Q: What does DFT (r2SCAN) give for a Si dangling bond with N_3 back-bonding and an added S, near the SiO2-on-Si3N4 interface (6.8 Å from interface 1 on the amorphous Si3N4 side) (remark: one site in one model; a metastable level in HSE06; a lower structure may be missing; the passivant also bonds to other atoms; its rebonding leaves an atom further out short of a bond; the same calculation in HSE06 missed its lab check)?
A: The defect level (+1/0) above EV of a-Si3N4 is 1.90 eV and the defect level (0/-1) above EV of a-Si3N4 is 1.26 eV.